* cubic Rb$_{2}$SiF$_{6}$ (rubidium silicofluoride) (space group Fm-3m): r2SCAN meta-GGA ρ 3.50 g/cm3, E$_{compound}$ − E$_{competing}$ phases -85 meV per atom, cohesive energy (E$_{coh}$) 4.67 eV per atom [experiment: density = 3.33 g/cm³]
* Er7P2Se6 (space group Fm-3m): r2SCAN meta-GGA mean atomic volume 23.9 A^3/atom
* tetragonal TlAlSe$_{2}$ (space group I-42d): HSEsol heat of formation -0.79 eV per atom
* Rb5Te2Br (space group Imm2): r2SCAN+rVV10 computed smallest direct band-gap energy E$_{g}$,dir 1.54 eV
* orthorhombic CsAu$_{4}$ (space group Cmcm): r2SCAN meta-GGA mean atomic volume 33.5 A^3/atom
* CsCl-type MgPd (space group Pm-3m): r2SCAN meta-GGA net magnetic moment μ 0.00 μB/atom
* BaBO2Cl (space group P21): HSE06 hybrid DFT computed smallest direct band-gap energy E$_{g}$,dir 7.08 eV
* tetragonal BaIrSi (space group P4/nmm): GGA-PBE ρ 6.97 g/cm3, E$_{compound}$ − E$_{competing}$ phases -27 meV per atom, cohesive energy (E$_{coh}$) 5.33 eV per atom, density of states at the Fermi level 0.74 per eV per atom